| crystal | case | theory | remark | result |
|---|---|---|---|---|
| elementary step SiCl3* + * → SiCl2* + Cl* on TaSi2(10-12) with Si termination | - | rev-vdW-DF2 | not checked against measurements | reaction energy relative to isolated adsorbed species, without coadsorbate interactions -0.25 eV |
| rutile TiO2 with 1 Ce for Ti in 8 formula units | stress-free, space group Cm | HSE06 on r2SCAN+rVV10 geometries | not checked against measurements; its symmetry isn't settled | calculated energy band gap 3.57 eV |
| rutile-type IrO2 | - | r2SCAN meta-GGA | not checked against measurements | λep 0.166; λtr (∥ a) 0.182; λtr,c 0.171; Allen-Dynes logarithmic average phonon frequency 48.3 meV |
| splitting of CHCHO* into co-products HCO* and CH* on the (321) face of molybdenum | - | harmonic transition-state theory on RPBE//rev-vdW-DF2 | - | decadic logarithm of the forward rate coefficient in s⁻¹ at 200 °C 4.0; decadic logarithm of the forward rate coefficient in s⁻¹ at 300 °C 5.6; decadic logarithm of the forward rate coefficient in s⁻¹ at 400 °C 6.7; log10 of the backward rate constant in site⁻¹ s⁻¹ at 300 °C and unit coverages 4.5 |